Computed values

DFT-r2SCAN predicts that a Si vacancy with added 3 H near the interface of SiO2 on the polar faces of 4H-SiC (0.7 Å into the 4H-SiC from interface 1, the Si face, (0001), of 4H-SiC against SiO2) (remark: one site in one model; not checked against measurements) has a binding energy (positive if bound) relative to 3 separate atoms of interstitial H 7.0 Å into the 4H-SiC (Fermi level at the CBM of 4H-SiC) of 7.50 eV.